Computed values

When Pd at the coincidence interface of Ru(0001) with N-terminated TiN(111) (one solute atom per 1.01 nm², matched at 16:13 surface cells, rotated by 13.9°, TiN strained by 0.3% and 0.3%) is calculated with RPBE (remark: not checked against measurements; an idealized interface, with no sites tried inside the TiN), the segregation energy from a substitutional site in bulk Ru (negative if bound) (most stable site) is -0.32 eV.
We ran r²SCAN on Ta diffusion along the Σ5 (210)[001] symmetric tilt grain boundary in fcc Rh (remark: this method missed its lab check) and found that its activation energy including any defect formation (along [001]) is 2.24 eV, its activation energy including any defect formation (along [1-20]) is 2.48 eV, its activation energy in the easiest direction minus the bulk's is -1.47 eV and its activation energy in the easiest direction minus the bulk's, plus the segregation energy is -1.56 eV.
We ran DD-RSH-CAM on substitutional manganese on the aluminum site in ordered AlSb0.75As0.25 (P-43m) (chemically ordered alloy) (remark: not converged with the cell's size; this method missed its lab check on levels) and found that its emission width at 300 K (electron capture at charge 0) is 0.23 eV.
We ran RPBE//rev-vdW-DF2 on the reaction Zn(C2H5)2* → Zn(C2H5)* + C2H5* on Ru(0001) precovered with 3.1 Me-amd per nm² (1.59 nm² cell, Me-amd: N,N'-dimethylacetamidinate) (remark: the reactant is unbound in this method, so this means little) and found that its activation barrier from the adsorbed reactant is 0.34 eV.
When the hydrogen–silicon complex (H_i–Si_Ga) in zinc-blende GaP (0 charge state, C_3v configuration) is calculated with r²SCAN, the bond length Si-H (at the defect, 64-site cell, one k-point) is 1.532 Å and the net spin moment is 0 μB.
We ran HSE06 on substitutional sulfur on the carbon site in 4H-SiC (4H polytype, charge +1, spin 1/2, on the hexagonal site of C, about Cs symmetry, nucleus: Si with 4 C at 1.87 to 1.89 Å, 3.12 Å from the atom with the most spin, mean of 2 alike) (remark: rough, as it's sensitive to the k-mesh; the isotropic part lacks core polarization) and found that its principal ²⁹Si hyperfine value (smallest in size) is -18.5 MHz, its principal ²⁹Si hyperfine value (middle in size) is -18.7 MHz and its principal ²⁹Si hyperfine value (largest in size) is -22.7 MHz.
When interstitial H in amorphous In-Sn-O with an In/Sn atomic ratio of 9/1 (E_F = E_CBM, μ = ½E(H2)) is calculated with HISS (remark: a learned potential made the glass; not checked against measurements; some of its traps are shallow in r2SCAN, and may ionise in a larger cell), the standard deviation over sites of the formation energy (charge -1) is 0.57 eV.
When substitutional zirconium on the arsenic site in alpha-As2Te3 (Wyckoff letter i, multiplicity 4, bonded to 6 Te, mean bond length 2.87 Å) is calculated with HSE06 (remark: spin-orbit coupling matters here, and is left out; less sure for a partly filled d or f shell; a charge may not be stable; this method missed its lab check), the transition level below conduction band (+1/-3) is 0.06 eV.
When an O atom (bonded to 1 In and 2 Ga; 2.21 Å from the defect) (the lower in shift of 2 such) at an O vacancy (charge +2; the missing O was bonded to 3 Ga; nearest metals Ga at 1.8 Å, Ga at 1.9 Å, Ga at 3.3 Å, Ga at 3.5 Å and Ga at 3.6 Å) in amorphous ternary oxide containing indium and gallium in a mole ratio of 1 to 5 is calculated with r²SCAN (remark: not checked against measurements; a learned potential made the glass; includes a lasting rearrangement of the glass; without the cell's charged background, about 0.2 eV higher per unit of positive charge; with the core hole its sign may differ), the initial-state O 1s binding-energy shift (relative to its element's mean in the defect-free film) is -0.16 eV and the initial-state O 1s binding-energy shift (relative to the same atom without the defect) is -0.15 eV.
We ran r2SCAN on HSE06 geometries on Ge on Si's site next to Si on N's site in β-Si3N4 (P63/m) (charge +2, spin 1/2, on the N site with 3 Si at a mean 1.74 Å, about Cs symmetry, nucleus: N with 3 Si at 1.73 to 1.74 Å, 3.32 Å from the atom with the most spin, mean of 2 alike) (remark: in a test radical the isotropic part was over 25% off the all-electron value) and found that its isotropic ¹⁴N hyperfine coupling a is 14.1 MHz and its axial ¹⁴N hyperfine coupling b (A∥ = a + 2b) is 1.78 MHz.
When the zinc–beryllium complex (Zn_Ga–Be_Ga) in monoclinic Ga2O3 (energetically preferred configuration in each charge state) is calculated with DD-r2SCAN (remark: the pair may not be bound; its two charges lie on unlike sites or axes; not checked against measurements), the transition level above valence band (-1/-2) is 2.67 eV, the pressure coefficient of the transition level's height above the valence band (-1/-2) is 4 meV/GPa and the pressure coefficient of the transition level's depth below the conduction band (-1/-2) is 41 meV/GPa.
When the ligand transfer F* + ZrCl4 → Cl* + ZrFCl3, which hands Cl to a top Zn atom (originally bonded to 4 F and 1 O) on fluorinated (10-10)-oriented wurtzite ZnO, fluorine areal density 11.9×10¹⁴ cm⁻² (in-plane supercell area: 1.34 nm2) is calculated with ωB97M-V//r2SCAN+rVV10 (remark: not checked against measurements; the surface is metastable, as it has a lower form), the reaction energy (from the separated reactants to the separated products) is -0.79 eV, the reaction energy (from the separated reactants to the adsorbed products, before desorption) is -2.56 eV and the desorption energy of the gaseous product is 1.76 eV.
We ran one-shot HSE06 on r2SCAN+rVV10 orbitals and geometries on a free-standing (111) film of 10 cation layers cut from polar orthorhombic (Pca21) HfO2 (polar axis c, bare) (remark: not checked against measurements; includes the effect of the field from its faces' net charge) and found that its excess energy per surface area (mean of both faces, relative to the crystal) is 1.516 J/m² and its energy relative to the bulk monoclinic (P21/c) phase is 284.4 meV per cation.
We ran rev-vdW-DF2//r2SCAN+rVV10 on the reaction Si3H8(g) → SiH(SiH3)2* + H* (dissociative adsorption) at two neighbouring atoms of a step's edge (bare Si and bare Si) on otherwise H-terminated Si(001)-(2×1) with nonrebonded SB steps (4.73 nm² simulation cell) (remark: not checked against measurements) and found that its reaction energy (from the separated reactants to the product) is -2.49 eV.
When the recoil ejection of MgF from the surface of initially bare MgO(100), then modified (O replaced by 2 F: 11.4 per nm²) (kick along the outward normal to the group MgF as a whole with ligands that it shared with its neighbours, which has 4 Mg-F and 1 F-Mg bonds to the surface and whose Mg lies 0.45 Å below the highest atom, 1.41 nm² cell at 0 K) is calculated with HSE06 on r2SCAN geometries (remark: not checked against measurements), the frozen-atom removal energy (to take neutral MgF far away with every atom frozen) is 11.09 eV.
We ran HSE06 on substitutional palladium on the boron site in cubic BAs (F-43m) (remark: unreliable, as a larger cell changes the relaxation energy greatly) and found that its relaxation energy (hole capture at charge -1) is 0.15 eV and its mean phonon energy (hole capture at charge -1) is 46 meV.
When the prereaction complex for gas-phase formation of Hf(CH3S)F3 and HF from HfF4 and CH3SH by protonolysis (2S+1 = 1) is calculated with PBE0-D3(BJ)//ωB97X-D3(BJ) (remark: not checked against measurements), the enthalpy at 298 K relative to the separated reactants is -57.9 kJ/mol.
When an O vacancy near the interface of SiO2 on polar GaN surfaces (2.8 Å into the amorphous SiO2 from interface 2, the N face, (000-1), of GaN against SiO2, total charge 0, reaction: Si-Si + H2 → Si-H + H-Si) is calculated with r2SCAN + transition-state theory with a kT/h prefactor (remark: one path at one site in one model; not checked against measurements), the log10 of the zero-point-corrected forward rate per second (at 125 °C) is -1.7, the log10 of the zero-point-corrected forward rate per second (at 400 °C) is 4.5, the log10 of the zero-point-corrected reverse rate per second (at 125 °C) is -20.9 and the log10 of the zero-point-corrected reverse rate per second (at 400 °C) is -6.9.
When an adlayer of NH on Al/Cu-terminated η2-CuAl(001) (axes b < c < a) (periodic surface cell of 1.23 square nanometres) is calculated with r2SCAN+rVV10//rev-vdW-DF2 (remark: not checked against measurements; the surface itself rearranges), the mean formation energy per adsorbate (8.1 per nm², against NH3(g) and H2(g)) is -0.72 eV and the mean formation energy per adsorbate (9.7 per nm², against NH3(g) and H2(g)) is -0.69 eV.
When the V_Ir–He complex in IrO2 (P42/mnm) (He in 6-fold O coordination) is calculated with r2SCAN+rVV10 on rescaled r2SCAN geometries (remark: not checked against measurements), the binding energy of interstitial He to the vacancy (positive if they attract, without zero-point energy) is 1.00 eV and the binding energy of interstitial He to the vacancy (positive if they attract, with zero-point energy from r2SCAN) is 1.01 eV.
When N2O adsorbed on the clean GaN(10-10) surface (intact molecule, surface coverage 1.01 nm^-2) is calculated with r2SCAN+rVV10, the shortest bond from adsorbate O to surface Ga is 1.87 Å, the shortest bond from adsorbate N to surface N is 1.45 Å, the largest change in N-O bond length on adsorption is 0.178 Å and the largest change in N-N bond length on adsorption is 0.118 Å.
We ran PW6B95-D3(BJ)//ωB97X-D3(BJ) on the prereaction complex for gas-phase formation of Ti(OH)4 and HCl from Ti(OH)3Cl and H2O by protonolysis (2S+1 = 1) (remark: not checked against measurements) and found that its enthalpy at 298 K relative to the separated reactants is -34.4 kJ/mol.
We ran harmonic transition-state theory on RPBE//rev-vdW-DF2 on the elementary step CH3CHCHC(CH3)O* → CH3CCHC(CH3)O* + H* at the Co/Si-terminated (110) surface of CoSi2 and found that its log10 of the forward rate constant in s⁻¹ (200 °C) is 4.0, its log10 of the forward rate constant in s⁻¹ (300 °C) is 5.7, its log10 of the forward rate constant in s⁻¹ (400 °C) is 6.8, its log10 of the backward rate constant in s⁻¹ (300 °C, per site at unit coverages) is 6.6 and its log10 of the reaction probability per collision from the gas (300 °C) is -8.1.
We ran r²SCAN on wz-Al0.67Sc0.33N:Ca,Si with 8.33% Ca and 8.33% Si as percentages of all cation sites (cell relaxed to zero stress, single Al24Sc16Si4Ca4N48 SQS, lowest-energy polarization inversion path found with no imposed uniformity, 48 f.u.) (remark: not checked against measurements) and found that its switching barrier is 57.5 meV per formula unit.